{"compound": "amorphous Ga-Zn oxide (Ga:Zn = 1:1)", "system": "Ga atom (neighbours O at 1.81, 1.86 and 1.89 Å; nearest metal Zn at 2.54 Å; 2.2 Å from the defect) with the most spin in its sphere at an O vacancy holding one H (charge 0; as H on metal; the missing O was bonded to 1 Ga and 3 Zn; nearest metals Zn at 1.7 Å, Zn at 2.0 Å, Ga at 2.2 Å, Zn at 2.7 Å and Ga at 3.3 Å)", "method": "LAK on r2SCAN geometries", "remark": "a learned potential made the glass; this form is never the stable one in HSE06", "net s spin on the atom (in its PAW sphere) [electrons]": 0.079, "net p spin on the atom (in its PAW sphere) [electrons]": 0.090, "net d spin on the atom (in its PAW sphere) [electrons]": 0.020}
{"compound": "In", "space_group": "I4/mmm, #139", "system": "decohesion between adjacent (001) planes, body-centred tetragonal structure, cut between atomic planes 2.52 Å apart", "method": "r²SCAN", "remark": "in r2SCAN the structure is unstable, or nearly so, even before it's strained", "rigid separation energy (at a rigid opening of 1.05 Å) [J/m²]": 0.323, "rigid separation energy (at a rigid opening of 1.4 Å) [J/m²]": 0.432, "rigid separation energy (at a rigid opening of 1.9 Å) [J/m²]": 0.548, "rigid separation energy (at a rigid opening of 2.6 Å) [J/m²]": 0.642, "rigid separation energy (at a rigid opening of 3.6 Å) [J/m²]": 0.695, "rigid separation energy (rigidly separated, far apart) [J/m²]": 0.714}
{"compound": "gaseous SnBr3", "system": "name: tin tribromide", "method": "ωB97X-D3(BJ)", "harmonic wavenumber (mode 1 of 6 in ascending order) [cm-1]": 65, "harmonic wavenumber (mode 2 of 6 in ascending order) [cm-1]": 66, "harmonic wavenumber (mode 3 of 6 in ascending order) [cm-1]": 89, "harmonic wavenumber (mode 4 of 6 in ascending order) [cm-1]": 241, "harmonic wavenumber (mode 5 of 6 in ascending order) [cm-1]": 278, "harmonic wavenumber (mode 6 of 6 in ascending order) [cm-1]": 278}
{"compound": "bare W(110)", "system": "reaction [C6H17NSi2]H* + Hf(NMe2)4 → [C6H17NSi2]Hf(NMe2)3* + HNMe2 (Hf(NMe2)4 = tetrakis(dimethylamido)hafnium) at a full inhibitor layer of hexamethyldisilazane (bound by SiMe3(NHSiMe3) → Si2C6H18N* + ½ H2; 2.0 per nm²), 1.48 nm² cell, gas at 10 Pa", "method": "transition-state theory on r2SCAN+rVV10", "remark": "not checked against measurements; with estimated vibrations", "Arrhenius activation energy of the reaction from the adsorbed state (250 °C) [eV]": 0.60, "log10 of the prefactor of the reaction from the adsorbed state in s⁻¹ (250 °C)": 8.5, "log10 of the rate constant of the reaction from the adsorbed state in s⁻¹ (250 °C)": 2.8, "log10 of the reverse rate constant in s⁻¹ (250 °C)": 4.7, "log10 of the reaction probability per collision (250 °C)": -11.0}
{"compound": "H loss from cyclo[CH(CH2CH3)CH2CH2CH2CH2]* to the surface, giving cyclo[C(CH2CH3)CH2CH2CH2CH2]* + H*, on Ir(111)", "method": "harmonic transition-state theory on r2SCAN+rVV10//rev-vdW-DF2", "remark": "the same calculation in rev-vdW-DF2 missed its lab check on barriers; further bonds break past the saddle", "log10 of the forward rate constant in s⁻¹ (200 °C)": 6.1, "log10 of the forward rate constant in s⁻¹ (300 °C)": 7.3, "log10 of the forward rate constant in s⁻¹ (400 °C)": 8.1, "log10 of the backward rate constant in s⁻¹ (300 °C, per site at unit coverages)": 7.2, "log10 of the reaction probability per collision from the gas (300 °C)": -0.3}
{"compound": "O interstitial in amorphous In-Ga-Zn-O (In:Ga:Zn = 1:1:2)", "system": "at a site where it rests at charge 0 as a peroxide ion, with O bonded to Zn at 1.98 Å, In at 2.30 Å, In at 2.33 Å, and O bonded to Zn at 2.05 Å, Zn at 2.30 Å", "method": "HSE06 (relaxed in HSE06)", "remark": "a learned potential made the glass; not checked against measurements, and a related check on crystals missed; one site in one model", "transition level below conduction band (0/-1) [eV]": 1.13, "transition level below conduction band (-1/-2) [eV]": 1.60, "transition level above valence band (0/-2) [eV]": 1.10, "transition level above valence band (0/-1) [eV]": 1.33, "transition level above valence band (-1/-2) [eV]": 0.87}
{"compound": "Nb", "space_group": "Im-3m", "system": "V on Nb's site", "method": "r2SCAN + defect scattering theory", "remark": "it's magnetic in only some functionals", "residual resistivity in the dilute limit [μΩ cm per at.%]": 1.26}
{"compound": "vapor-phase ligand metathesis of TaBr5 with Al(CH3)3 giving Ta(CH3)Br4 and Al(CH3)2Br", "method": "ωB97M-V//ωB97X-D3(BJ)", "remark": "not checked against measurements", "reaction enthalpy at 298 K [kJ/mol]": -47.3, "Gibbs energy of reaction at 100 °C and 1 bar [kJ/mol]": -55.4, "Gibbs energy of reaction at 200 °C and 1 bar [kJ/mol]": -57.8, "Gibbs energy of reaction at 300 °C and 1 bar [kJ/mol]": -60.3, "Gibbs energy of reaction at 400 °C and 1 bar [kJ/mol]": -62.7}